With scalar-relativistic CCSD(T), we obtain for an isolated pair of neutral Be and Ba atoms (lowest electronic state found, head-on collision, by centre-of-mass energy) (remark: not checked against measurements; less sure, as one determinant describes the pair poorly) a classical turning point at 3 eV of 1.995 Å and a classical turning point at 10 eV of 1.521 Å.
Calculations on the Li–Pb pair (neutral atoms, isolated) (collision: head-on, energy: CM frame, electronic state: lowest found) with scalar-relativistic ωB97M-V (remark: not checked against measurements) yield a classical turning point at 300 eV of 0.567 Å, a classical turning point at 1000 eV of 0.3669 Å and a classical turning point at 3000 eV of 0.2284 Å.
Calculations on the Cl–Zn pair (neutral atoms, isolated) (collision: head-on, energy: CM frame, electronic state: lowest found) with scalar-relativistic CCSD(T) (remark: not checked against measurements) yield a classical turning point at 1000 eV of 0.4984 Å and a classical turning point at 3000 eV of 0.331 Å.
With scalar-relativistic r2SCAN, we obtain for the N–S pair (neutral atoms, isolated) (collision: head-on, energy: CM frame, electronic state: lowest found) (remark: not checked against measurements) a classical turning point at 1 eV of 1.168 Å, a classical turning point at 3 eV of 1.133 Å, a classical turning point at 10 eV of 1.049 Å, a classical turning point at 30 eV of 0.922 Å, a classical turning point at 100 eV of 0.731 Å and a classical turning point at 300 eV of 0.505 Å.
With scalar-relativistic MP2, we obtain for the Mo–Pb pair (neutral atoms, isolated) (collision: head-on, energy: CM frame, electronic state: lowest found) (remark: not checked against measurements; lacks spin-orbit coupling, which matters here) a classical turning point at 1 eV of 2.178 Å, a classical turning point at 3 eV of 2.033 Å, a classical turning point at 10 eV of 1.809 Å, a classical turning point at 30 eV of 1.563 Å and a classical turning point at 100 eV of 1.258 Å.
With scalar-relativistic MP2, we obtain for the Na–Cs pair (neutral atoms, isolated) (collision: head-on, energy: CM frame, electronic state: lowest found) (remark: not checked against measurements) a classical turning point at 1000 eV of 0.526 Å.
With scalar-relativistic LDA, we obtain for an isolated pair of neutral H and Bi atoms (lowest electronic state found, head-on collision, by centre-of-mass energy) (remark: not checked against measurements) a classical turning point at 300 eV of 0.390 Å, a classical turning point at 1000 eV of 0.232 Å and a classical turning point at 3000 eV of 0.1348 Å.
Calculations on the Kr–Sn pair (neutral atoms, isolated) (collision: head-on, energy: CM frame, electronic state: lowest found) with scalar-relativistic Hartree-Fock (remark: not checked against measurements) yield a classical turning point at 1000 eV of 0.682 Å and a classical turning point at 3000 eV of 0.4789 Å.
With scalar-relativistic LDA, we obtain for the Ru–W pair (neutral atoms, isolated) (collision: head-on, energy: CM frame, electronic state: lowest found) (remark: not checked against measurements) a classical turning point at 300 eV of 0.938 Å, a classical turning point at 1000 eV of 0.715 Å and a classical turning point at 3000 eV of 0.528 Å.
Calculations on the Se–Cs pair (neutral atoms, isolated) (collision: head-on, energy: CM frame, electronic state: lowest found) with scalar-relativistic Hartree-Fock (remark: not checked against measurements) yield a classical turning point at 1 eV of 2.338 Å, a classical turning point at 3 eV of 2.169 Å, a classical turning point at 10 eV of 1.876 Å, a classical turning point at 30 eV of 1.564 Å, a classical turning point at 100 eV of 1.231 Å and a classical turning point at 300 eV of 0.942 Å.
With scalar-relativistic MP2, we obtain for the H–Ti pair (neutral atoms, isolated) (collision: head-on, energy: CM frame, electronic state: lowest found) (remark: not checked against measurements) a classical turning point at 1 eV of 1.193 Å, a classical turning point at 3 eV of 1.082 Å, a classical turning point at 10 eV of 0.866 Å, a classical turning point at 30 eV of 0.647 Å, a classical turning point at 100 eV of 0.4383 Å and a classical turning point at 300 eV of 0.2786 Å.
Calculations on an isolated pair of neutral F and Pt atoms (lowest electronic state found, head-on collision, by centre-of-mass energy) with scalar-relativistic LDA (remark: not checked against measurements) yield a classical turning point at 1000 eV of 0.506 Å and a classical turning point at 3000 eV of 0.345 Å.